WVS2Se2 (space group P-6m2), uniaxially strained by -2% along [1-100] | LDA | total magnetic moment per atom: 0.00 μB per atom
HfSnS4, sheet, +4.5% uniaxial strain along a shortest lattice vector, other dimensions held | GGA-PBEsol | theoretical band gap: 0.42 eV
GeBi$_{2}$Te$_{4}$, isolated sheet, +1.5% biaxial strain in its plane | GGA-PBEsol (remark: doubtful) | valence band maximum below the vacuum level: 5.38 eV
trigonal GeSi$_{5}$C$_{6}$ (space group #156), on the lattice of SnSi5C6 | GFN1-xTB (tight binding) | theoretical band gap: 2.23 eV